According to r²SCAN, an O atom (bonded to 2 In and 2 Zn; 3.36 Å from the defect) at an O vacancy holding two H (charge +2; as one H on metal and a hydroxyl; the missing O was bonded to 2 In, 1 Ga and 1 Zn; nearest metals Ga at 1.9 Å, Zn at 2.1 Å, In at 2.3 Å, In at 2.5 Å and Zn at 3.3 Å) in amorphous InGaZnO4 generated with a cooling rate of 3 K/ps (remark: such values missed their lab check; a learned potential made the glass; the sign means little, as η is near 1) has a ¹⁷O QCC (C_Q) of 1.59 MHz and a η (EFG) of 0.90. At the r²SCAN level, an O atom (bonded to 3 In; to 4 In without the defect; 2.87 Å from the defect) at an O vacancy (charge +2; the missing O was bonded to 2 In and 2 Zn; nearest metals In at 2.2 Å, Zn at 2.3 Å, Zn at 2.4 Å, In at 2.5 Å and In at 3.4 Å) in amorphous 4:2:3 indium-gallium-zinc oxide (remark: such values missed their lab check; a learned potential made the glass) shows a ¹⁷O QCC (C_Q) of 4.12 MHz and a η (EFG) of 0.50. At the HSE06 on r²SCAN geometries level, an O atom (bonded to 3 In and 1 Zn at 2.06 to 2.29 Å) in amorphous 3:1:1 indium-gallium-zinc oxide (defect-free quenched configuration #2) (remark: such values missed their lab check; a learned potential made the glass) shows a ¹⁷O QCC (C_Q) of 3.29 MHz. According to r²SCAN, an O atom (bonded to 2 Ga and 1 Zn; 3.93 Å from the defect) at an O vacancy (charge 0; the missing O was bonded to 3 Ga; nearest metals Ga at 1.6 Å, Ga at 1.6 Å, Ga at 2.3 Å, Ga at 3.3 Å and Ga at 3.7 Å) in amorphous Ga-Zn-O with Ga:Zn = 5:1 (remark: such values missed their lab check; a learned potential made the glass; the sign means little, as η is near 1) has a ¹⁷O QCC (C_Q) of -5.42 MHz and a η (EFG) of 0.99. At the HSE06 on r²SCAN geometries level, an O atom (bonded to 3 In and 1 Zn; 3.72 Å from the defect) at interstitial H (charge +1; as a hydroxyl; nearest metals Zn at 2.6 Å, In at 2.6 Å, In at 2.6 Å, Zn at 3.0 Å and Ga at 3.0 Å) in amorphous 2:1:1 indium-gallium-zinc oxide (remark: such values missed their lab check; a learned potential made the glass) shows a ¹⁷O QCC (C_Q) of 1.76 MHz. At the r²SCAN level, an O atom (bonded to 1 In and 3 Zn; 2.46 Å from the defect) at an O vacancy holding two H (charge +2; as one H on metal and a hydroxyl; the missing O was bonded to 3 In and 1 Zn; nearest metals Zn at 2.1 Å, In at 2.1 Å, In at 2.2 Å, In at 2.7 Å and Zn at 2.8 Å) in amorphous In-Zn-O with In:Zn = 1:3 (remark: such values missed their lab check; a learned potential made the glass) shows a ¹⁷O QCC (C_Q) of 1.41 MHz and a η (EFG) of 0.82. At the HSE06 on r²SCAN geometries level, an O atom (bonded to 2 In and 1 Ga; 3.60 Å from the defect) at an O vacancy (charge 0; the missing O was bonded to 1 Ga and 2 Zn; nearest metals Ga at 1.6 Å, Zn at 1.7 Å, Zn at 1.8 Å, In at 3.0 Å and Ga at 3.4 Å) in amorphous 5:1:3 indium-gallium-zinc oxide (remark: such values missed their lab check; a learned potential made the glass; the sign means little, as η is near 1) shows a ¹⁷O QCC (C_Q) of -4.67 MHz. According to HSE06 on r²SCAN geometries, an O atom (bonded to 1 In and 2 Ga; to 2 In and 1 Ga without the defect; 2.91 Å from the defect) at interstitial H (charge -1; as a hydroxyl; nearest metals In at 2.6 Å, In at 2.6 Å, In at 2.7 Å, Ga at 2.8 Å and Ga at 2.9 Å) in amorphous In-Ga-O with In:Ga = 3:1 (remark: such values missed their lab check; a learned potential made the glass; it may ionize in a larger cell; metals trap two of the electrons, and in HSE06 such forms are almost never as stable as charge +1) has a ¹⁷O QCC (C_Q) of 5.24 MHz. According to LAK on r²SCAN geometries, an O atom (bonded to 1 In, 1 Ga and 2 Zn; 3.23 Å from the defect) at an O vacancy (charge +2; the missing O was bonded to 1 In, 1 Ga and 2 Zn; nearest metals Zn at 2.4 Å, Zn at 2.4 Å, Ga at 2.6 Å, Zn at 3.3 Å and Ga at 3.4 Å) in amorphous 1:1:2 indium-gallium-zinc oxide (remark: such values missed their lab check; a learned potential made the glass; includes a lasting rearrangement of the glass) has a ¹⁷O QCC (C_Q) of 2.82 MHz. At the r²SCAN level, an O atom (bonded to 4 In; 3.87 Å from the defect) at interstitial H (charge +1; as a hydroxyl; nearest metals In at 2.6 Å, In at 2.7 Å, In at 2.7 Å, In at 2.8 Å and In at 3.0 Å) in amorphous In-Zn-O with In:Zn = 5:1 (remark: such values missed their lab check; a learned potential made the glass) shows a ¹⁷O QCC (C_Q) of 3.02 MHz and a η (EFG) of 0.57. According to HSE06 on r²SCAN geometries, an O atom (bonded to 3 Ga; 3.89 Å from the defect) at interstitial H (charge +1; as a hydroxyl; nearest metals Zn at 2.4 Å, Zn at 2.5 Å, Zn at 2.7 Å, Ga at 3.1 Å and Ga at 3.1 Å) in amorphous In-Ga-Zn oxide (In:Ga:Zn = 1:2:1) (remark: such values missed their lab check; a learned potential made the glass) has a ¹⁷O QCC (C_Q) of 6.11 MHz. At the LAK on r²SCAN geometries level, an O atom (bonded to 4 In; 3.63 Å from the defect) at interstitial H (charge -1; as a hydroxyl; nearest metals In at 2.7 Å, In at 2.9 Å, In at 2.9 Å, In at 3.0 Å and In at 3.2 Å) in a-In2O3 (remark: such values missed their lab check; a learned potential made the glass; the structure isn't a minimum in HSE06; it may ionize in a larger cell; metals trap two of the electrons, and in HSE06 such forms are almost never as stable as charge +1; includes a lasting rearrangement of the glass) shows a ¹⁷O QCC (C_Q) of -2.97 MHz.